r²SCAN+SOC predicts that K substituting for Bi in rhombohedral Bi (space group R-3m) (1 in 32) has an average DOS within approximately ±0.4 eV of the Fermi level of 0.292 states/eV per atom.
HSE06 hybrid DFT gives hexagonal CuYMg (space group P-62m) a second-order elastic constant C33 of 70.09 GPa, a second-order elastic constant C44 of 31.03 GPa, a Poisson's ratio from the Hill-averaged bulk and shear moduli of 0.348, a longitudinal sound velocity vl (polycrystalline) of 4.344 km/s, a speed of sound (shear waves, polycrystal) of 2.098 km/s and a Debye temperature (elastic) of 251.6 K.
MS-PBEl predicts that hexagonal Zn5Pd (10-10) (space group P-62m) (16.3 Å thick layer) has an average DOS within approximately ±0.2 eV of the Fermi level of 0.202 states/eV per atom.
SevenNet-l3i5 (machine-learned potential) predicts that a neutral In-on-La antisite (site 3 of 5) in La14InAl (space group P4/mmm) (32-atom cell, from the pure elements) has an E_f of -0.73 eV.
HSE06 hybrid DFT gives a neutral Ge-site vacancy (4-fold site) in tetragonal Ni4La2MgGe3 (space group P-4m2) (simulation box of 30 atoms) an average DOS within approximately ±0.4 eV of the Fermi level of 0.539 states/eV per atom.
rVV10 predicts that a sheet of monoclinic VTeSe4 (space group C2/m) (1L) has a net magnetic moment μ of 0.17 Bohr magnetons per atom.
DFT-LDA gives a neutral La-site vacancy in hexagonal ZnLaSi (space group P63/mmc) (simulation box of 24 atoms) an average DOS within approximately ±0.4 eV of the Fermi level of 0.538 states/eV per atom.
EV93 gives Ag substituting for Pd in ScPd (space group Pm-3m) (12.5% Ag) (remark: doubtful) an average DOS within approximately ±0.4 eV of the Fermi level of 0.738 states/eV per atom.